- Al(CH3CH(CH2)CH3)2Br/Al3Ta(110) (Al-terminated): optB88-vdW//rev-vdW-DF2 (remark: the same calculation in rev-vdW-DF2 missed its lab check on binding energies; some starts fell apart, so it may be short-lived) ΔG_ads (harmonic approximation, 200 °C, 10 Pa) -0.27 eV, ΔG_ads (harmonic approximation, 300 °C, 10 Pa) 0.04 eV, ΔG_ads (harmonic approximation, 400 °C, 10 Pa) 0.34 eV
- monoclinic HfO2(-111) hydroxylated to 2.3 bridged and 2.3 terminal OH groups/nm², Hf atom (in Br3Hf; bonded to 3 Br, and to 3 O of the surface) of the adsorbed product of the step O-H* + HfBr4 → O-HfBr3* + HBr, adsorbed at an areal density of 0.76/nm²: PBEsol ΔSCF on r2SCAN+rVV10 geometries (remark: its lab check passed, but had no case like this; the product may have lower forms; less sure for a transition metal in a compound) Hf 4f7/2 BE shift from the substrate signal 0.46 eV
- the gas-phase reaction BiI3 + H2O → BiI2(OH) + HI: ωB97M-V//PBE0-D3(BJ) (remark: not checked against measurements) ΔH_rxn at 298 K 92.7 kJ/mol, free energy change ΔG for the reaction at 298 K, 1 bar 88 kJ/mol, free energy change ΔG for the reaction at 500 K, 1 bar 84 kJ/mol, free energy change ΔG for the reaction at 700 K, 1 bar 79 kJ/mol
- bare W(110), reaction Ru(EtCp)2 → C14H17Ru* + H* (by C-H scission; Ru(EtCp)2 = bis(ethylcyclopentadienyl)ruthenium), 1.13 nm² cell: rev-vdW-DF2//r2SCAN+rVV10 (remark: not checked against measurements) final-state energy with products adsorbed, relative to reactants at infinite separation -4.37 eV
- V_Se–V_Se (adjacent, same plane) in free-standing 1T-SnSe2 monolayer: r2SCAN+rVV10 (remark: depends on the cell's size; such values missed their lab check) (0/1+) donor level above the valence band 0.74 eV, (0/1+) donor level below the conduction band 0.36 eV, defect level ε(+1/0) with respect to the vacuum level -5.59 eV
- InGaZnO4 in the amorphous phase, O atom (bonded to 2 In and 1 Ga; 3.18 Å from the defect) at interstitial H (charge -1; as a hydroxyl; nearest metals Zn at 2.2 Å, Ga at 2.2 Å, Ga at 2.6 Å, Zn at 2.8 Å and In at 3.1 Å): DFT-r2SCAN (remark: not checked against measurements; a learned potential made the glass; metals trap two of the electrons, and in HSE06 such forms are almost never as stable as charge +1; includes a lasting rearrangement of the glass; without the cell's charged background, about 0.2 eV higher per unit of positive charge; with the core hole its sign may differ) O 1s XPS binding energy shift (initial-state approximation) referenced to the mean of all O sites in the defect-free film 0.41 eV, O 1s BE shift (initial state only, same atom, defective minus pristine) -0.01 eV
- cation-anion co-doped m-Hf0.5Zr0.5O2 (P21/c), Gd on 3.12% of cation sites, F on 1.56% of anion sites, σ = 0, single SQS configuration, Zr16Hf15GdO63F: DFT (LDA) mean strain-clamped static permittivity, electronic plus ionic 18.3, lowest principal static dielectric constant at constant strain 15.0, intermediate principal static dielectric constant at constant strain 19.1, largest principal static relative permittivity ε^S 20.9
- hydrogenated amorphous silicon carbon nitride (SiCN:H) with 39 at.% H (model composition Si36N22C28H54), reaction Si-C + H2S → Si-SH + H-C of one molecule with one Si-C bond, in the product state for a single 1.92 Å bond selected for its low transition-state energy, attacked Si coordinated by 2 N and 2 C, leaving C by 1 H and 3 Si at 93°, 102° and 146° to that bond: r2SCAN+rVV10 (remark: the glass is a bond-switching model) leaving-group distance d(Si–C_lg) at the attacked Si 3.03 Å, Si(attacked)–S(molecule) distance 2.20 Å, distance d(S–H) between the molecule's S and the H being transferred 2.05 Å, interatomic distance between the departing C and the migrating H 1.09 Å
- an isolated pair of neutral Cl and Sb atoms, lowest electronic state found, head-on collision, by centre-of-mass energy: scalar-relativistic r2SCAN (remark: not checked against measurements) internuclear separation at closest approach for E = 1000 eV 0.586 Å, internuclear separation at closest approach for E = 3000 eV 0.3947 Å
- IrO(chd) adsorbed on Ir(111), chd: 1,3-cyclohexadiene: rev-vdW-DF2 minimum Ir(ads)-Ir(surf) bond distance 2.46 Å, smallest bond length between C of the adsorbate and Ir of the surface 2.15 Å, smallest bond length between O of the adsorbate and Ir of the surface 2.05 Å, longest C-C bond length in the adsorbate 1.53 Å, r(Ir–C) within the adsorbate 2.04 Å, r(Ir–O) within the adsorbate 1.84 Å
- cyclo[CH2CH2CH2CH2CH2CH2](ads) on Mo3Si(110), Si-terminated: r2SCAN+rVV10//rev-vdW-DF2 (remark: the same calculation in rev-vdW-DF2 missed its lab check) E_ad (negative = bound) -0.56 eV, ΔE_form (ref. CH4(g) and H2(g)) 3.78 eV
- GaN (P63mc) with Sn on 2.78% of the Ga sites (1.2×10²¹ cm⁻³), periodic array of neutral dopants, at the undoped r2SCAN lattice, no spin-orbit coupling: DFT-r2SCAN (remark: not checked against measurements) E_F relative to the CB edge (undoped host, rigid bands, equal number of added electrons) 1.338 eV, g(E_F) of the undoped host in the rigid-band model at equal electron concentration 2e+21 per eV per cm³
- gaseous GeF3Br, name: bromotrifluorogermane: PBE0-D3(BJ)//ωB97X-D3(BJ) vertical ionisation energy (VIE) 12.25 eV
- dititanium nitride (Ti2N) [P42/mnm], Ru(N) center, element-rich limits at μ_i = μ_i(pure element) or where a vacancy formation energy reaches zero, other compounds neglected: optB86b-vdW on r2SCAN geometries (remark: not checked against measurements) dissolution energy of Ru from bulk Ru (Ti-rich) 2.99 eV, dissolution energy of Ru from bulk Ru (N-rich) 7.34 eV
- dissociative electron attachment to gas-phase VO(NH2)2 forming NH2⁻ and VO(NH2): B2GP-PLYP-D3(BJ)//ωB97X-D3(BJ) (remark: not checked against measurements) 0 K thermochemical threshold energy 3.63 eV
- TiN(100) (clean surface), reaction [CH3S]* + MoCl5 → Cl* + [CH3S]MoCl4* at a full inhibitor layer of methanethiol (bound by MeSH → CH3S* + ½ H2; 6.2 per nm²), less one molecule per cell,, 1.78 nm² surface unit cell: optB88-vdW//r2SCAN+rVV10 (remark: not checked against measurements) reaction energy including product desorption, relative to the separated reactants -0.44 eV
- GeCl2 + F⁻ channel of DEA to gaseous GeFCl2: ωB97M-V//ωB97X-D3(BJ) (remark: not checked against measurements) 0 K thermochemical threshold energy -0.23 eV
- amorphous phase of In-Ga-Zn-O with 2:1:1 cation stoichiometry, O atom (bonded to 3 In; 2.67 Å from the defect) at interstitial H (charge -1; as a hydroxyl; nearest metals Ga at 2.4 Å, In at 2.7 Å, In at 2.7 Å, In at 2.8 Å and In at 2.8 Å): DFT-r2SCAN (remark: not checked against measurements; a learned potential made the glass; metals trap two of the electrons, and in HSE06 such forms are almost never as stable as charge +1; without the cell's charged background, about 0.2 eV higher per unit of positive charge; with the core hole its sign may differ) O 1s XPS binding energy shift (initial-state approximation) referenced to the mean of all O sites in the defect-free film -0.65 eV, O 1s BE shift (initial state only, same atom, defective minus pristine) -0.13 eV
- monoclinic (P21/c) Hf0.5Zr0.5O2 with Y on 12.5% of the cation sites, Ge on 6.25% of the cation sites and compensating vacancies on 3.12% of the O sites, stress-free, one quasi-random Hf13Zr13Y4Ge2O62 cell: r2SCAN+rVV10 (remark: not checked against measurements) energy difference from the polar Pca2_1 phase, E − E(Pca2_1) -11.9 meV per formula unit
- In2O3 (Ia-3) with Zr on 6.25% of the In sites (1.9×10²¹ cm⁻³), periodic array of neutral dopants, site beside 6 O, at the undoped r2SCAN lattice, site symmetry 2, no spin-orbit coupling: HSE06 on r2SCAN geometries (remark: not checked against measurements; another form is close in energy, and other methods may prefer it) band velocity at the Fermi surface normalized to the undoped band's (corrected for the dopant array's band folding) 0.99, retained spectral weight (unfolded band, Fermi surface) 94 %, Zr contribution to the band at the Fermi level 2.0 %, site-projected band weight at the Fermi surface (replaced atom, before doping) 3.2 %
- SiO2 on Si0.75Ge0.25(001) strained to Si, Si dangling bond (backed by two Si and one Ge, a model of the Pb1 centre) near the interface, 1.0 Å into the Si0.75Ge0.25 from interface 1, total charge 0, reaction: Si• + HF → Si-F + H: LC-ωPBE (remark: one path at one site in one model; a route with other bond changes is lower; an end point may not be fully relaxed; more than one step, with one saddle converged; the path dips below its start; not checked against measurements) forward reaction barrier 2.22 eV
- (0001) surface of β-Si3N4 covered by 6.0 NH2 and 6.0 NH per nm², reaction N-InMe2* + NH3 + NH3 → N-InMe(NH2)* + CH4 + NH3 (co-reactant's ligand exchange; following N-H* + InMe3 → N-InMe2* + CH4; the grafted In is bonded to one N and two NH2 of the surface), surface cell area 1.50 nm²: ωB97M-V//r2SCAN+rVV10 (remark: r2SCAN+rVV10 missed its lab check on barriers) barrier height referenced to the adsorbed state 1.51 eV, transition state energy with respect to the isolated reactants 0.77 eV, backward barrier from the adsorbed products 1.95 eV
- bare Si0.5Ge0.5(100), with buckled dimers (p(2×2)), Si atom (in C3H9Si; bonded to 3 C, and to Ge of the surface) of reacted SiMe3Cl (split into C3H9Si (on Ge) and Cl (on Si)), coverage 0.82 per nm²: PBEsol ΔSCF on r2SCAN+rVV10 geometries (remark: not checked against measurements; one random arrangement of the alloy; other products may be lower) Si 2p3/2 CLS (ref.: Si bonded to 3 C and 1 Cl in gas-phase TMSCl) -2.13 eV
- the gas-phase oxidative addition Ni(PF3)3 + SiH2Cl2 → NiH(SiHCl2)(PF3)3: collision-limit rate theory on ωB97M-V//ωB97X-D3(BJ) (remark: this method missed its lab check on rates; no saddle was found, and the real rate may be far lower; may be far slower at low pressure; the bond is only partly broken in the product) log10 of an upper limit on the rate constant (cm³ molecule⁻¹ s⁻¹) at 100 °C in the high-pressure limit -9.6, log10 of an upper limit on the rate constant (cm³ molecule⁻¹ s⁻¹) at 200 °C in the high-pressure limit -9.6, log10 of an upper limit on the rate constant (cm³ molecule⁻¹ s⁻¹) at 300 °C in the high-pressure limit -9.8, log10 of an upper limit on the rate constant (cm³ molecule⁻¹ s⁻¹) at 400 °C in the high-pressure limit -10.4